First-principles data

| crystal | symmetry | functional | remark | highest Γ-point phonon frequency [cm^-1] |
|---|---|---|---|---|
| Ca2FeO3Br | P4/nmm | r2SCAN meta-GGA | without LO-TO splitting | 693 |